{"compound": "AgCuCdSiSe4", "space_group": "I-4", "system": "+3.6% uniaxial strain along [110]", "method": "DD-r2SCANH", "computed band-gap energy [eV]": 1.27}
{"compound": "Pb2SnS2Se", "space_group": "P3m1, no. 156", "method": "HSEsol", "computed band-gap energy [eV]": 0.28}